DFT results

TASK run on O interstitial (O_i) near the interface, o-Hf0.5Zr0.5O2(100) on a-Al2O3, 4.7 Å into the orthorhombic Hf0.5Zr0.5O2 from interface 2, bonded to 1 Hf + 2 Zr at charge 0, bonded to 2 Hf + 2 Zr at charge -2 (remark: one site in one model; the defect moves or rebonds away from this site; its depth differs with its charge; the same calculation in HSE06 missed its lab check) finished: Fermi energy, from the orthorhombic Hf0.5Zr0.5O2 VBM, at which charge states 0 and -2 are equally stable = 1.56 eV
TASK run on an O vacancy near the interface of orthorhombic Hf0.5Zr0.5O2(100) on amorphous SiO2, 0.7 Å into the orthorhombic Hf0.5Zr0.5O2 from interface 1, at a site bonded to 1 Hf + 1 Zr (remark: one site in one model; a lower state of another sort isn't counted; the same calculation in HSE06 missed its lab check) finished: Fermi energy, from the orthorhombic Hf0.5Zr0.5O2 VBM, at which charge states +2 and +1 are equally stable = 3.89 eV